DFT results

Q: What does r2SCAN+SOC give for ordered Sn0.125Ge0.25Si0.625 [Pmm2, #25]?
A: The formation energy is 0.1 eV/atom.

Q: What does MACE-MPA-0 (machine-learned potential) give for ZnSiN2 (zinc silicon nitride) [P3m1, #156]?
A: The formation energy is -0.5 eV/atom.

Q: What does DFT-LDA give for Mg3PtAl3Si2 [P-62m, #189]?
A: The formation energy is -0.4 eV/atom.

Task: estimate the OFR2 result for ordered Ta0.5Nb0.5WC [Pm, #6] (remark: doubtful: it includes the strain energy of another functional's geometry).
Answer: formation energy -0.4 eV/atom

Task: estimate the SevenNet-0 (machine-learned potential) result for YNi4Cu [F-43m].
Answer: formation energy -0.3 eV/atom

Q: What does HSE06 hybrid DFT give for Ti3VC2N2 [R-3m, #166] (remark: doubtful: it includes the strain energy of another functional's geometry)?
A: The formation energy is -1.2 eV/atom.

Q: What does DFT (PBEsol) give for Sc3MgGa2 [P4/mmm, #123]?
A: The formation energy is -0.5 eV/atom.

Q: What does HSE06 hybrid DFT give for GaB2Sb3 [P3m1, #156] (remark: doubtful: it includes the strain energy of another functional's geometry)?
A: The formation energy is 0.3 eV/atom.

Q: What does r2SCAN meta-GGA give for ordered Cu3Sn0.5Ge0.5 [P-6m2, #187]?
A: The formation energy is 0.0 eV/atom.

Task: estimate the DFT (PBEsol) result for Ga2Al2Bi3Sb [C2].
Answer: formation energy 0.0 eV/atom

Q: What does PET-OMat-S (machine-learned potential) give for Ti3Mo5 [Im-3m, #229]?
A: The formation energy is -0.1 eV/atom.

Task: estimate the MACE-MPA-0 (machine-learned potential) result for ordered Cd2Si0.5Ge0.5O4 [F-43m, #216].
Answer: formation energy -1.7 eV/atom

Q: What does rVV10 give for H2InI5 [P1]?
A: The formation energy is -0.5 eV/atom.

Q: What does DFT (PBEsol) give for ordered CdSe0.5Te0.5 [Pmmn, #59]?
A: The formation energy is -0.4 eV/atom.

Task: estimate the RPA@r2SCAN result for Ag2RbPS4 [I-42m, #121].
Answer: formation energy -0.7 eV/atom

Q: What does optPBE-vdW give for Ge2BiSbSe6 [R3, #146]?
A: The formation energy is -0.3 eV/atom.